Calculated properties

[a mean-field microkinetic model on optB88-vdW//rev-vdW-DF2 (worse than guessing on published processes)] MoI4/SiHCl3/H2 thermal ALD of MoSi2 on Si-terminated hexagonal MoSi2(10-11), doses: 10 Pa for 2 s then 100 Pa for 10 s then 100 Pa for 10 s, with 5 s purges (remark: this model missed its lab check; growth from the precursor alone may be false; saturation is unsure, as dense layers rebuild the surface; unlimited, CVD-like growth from an endless supply of gas, off the film's composition, with solid MoI2 favoured): net number of Mo atoms deposited per unit area per cycle at 200 °C = 6.8 atoms/nm², net number of Si atoms deposited per unit area per cycle at 200 °C = 0.00 atoms/nm², net number of Mo atoms deposited per unit area per cycle at 300 °C = 550 atoms/nm², net number of Si atoms deposited per unit area per cycle at 300 °C = 0.39 atoms/nm², net number of Mo atoms deposited per unit area per cycle at 400 °C = 13000 atoms/nm², net number of Si atoms deposited per unit area per cycle at 400 °C = 2.6 atoms/nm²
[a mean-field microkinetic model on optB88-vdW//rev-vdW-DF2 (worse than guessing on published processes)] Mo(acac)3/H2O thermal ALD process for Mo on Mo(110), doses: 10 Pa for 2 s then 100 Pa for 10 s, with 5 s purges, acac: acetylacetonate (remark: this model missed its lab check; the precursor already loosens a ligand as it lands; the model has no sink for the precursor's carbon, so any that stays limits growth; saturation is unsure, as dense layers rebuild the surface; self-limited growth, with solid Mo2C favoured): net number of Mo atoms deposited per unit area per cycle at 400 °C = 0.66 atoms/nm²
[a mean-field microkinetic model on RPBE//rev-vdW-DF2 (worse than guessing on published processes)] three-step thermal ALD of Mo5Si3 with MoF5, SiH4 and H2 pulses, in that order, on Si-terminated Mo5Si3(110), doses: 10 Pa for 2 s then 100 Pa for 10 s then 100 Pa for 10 s, with 5 s purges (remark: this model missed its lab check; growth from the precursor alone may be false; some by-products' volatility is assumed; saturation is unsure, as dense layers rebuild the surface; no growth of Mo5Si3; that may be false, as this functional puts deposition too far uphill; the amount may depend on the film's assumed reach): net number of Mo atoms deposited per unit area per cycle at 300 °C = 0.00 atoms/nm², net number of Si atoms deposited per unit area per cycle at 300 °C = 0.00 atoms/nm²